First-principles data

Q: What does DFT-r2SCAN give for Ag<sub>2</sub>CdZn<sub>3</sub>Ga<sub>2</sub>S<sub>8</sub> (space group P1, No. 1)?
A: The longitudinal piezoelectric e constant maximised over direction is 0.27 C m⁻², the effective d<sub>33</sub> along the optimum direction is 3.9 pC/N, the maximum shear piezoelectric charge constant is 7.3 pC/N, the magnitude of the piezoelectric charge constant under hydrostatic pressure is 0.7 pC/N, the max. longitudinal piezo voltage constant g is 48.5 mV m/N and the maximum k_t² is 0.7 %.